{"formula": "MgZn2Te3", "sg": "Imm2", "case": "biaxially strained by +2% in the (001) plane", "xc": "PBEsol", "lowest zone-center optical phonon frequency (negative if imaginary) [cm-1]": 51.22}
{"formula": "magnesium metavanadate", "sg": "C2/m", "case": "under 10 GPa", "xc": "PBE", "lowest zone-center optical phonon frequency (negative if imaginary) [cm-1]": 136.5, "orientationally averaged electronic relative permittivity ε_r,∞": 4.508, "mean long-wavelength refractive index": 2.123}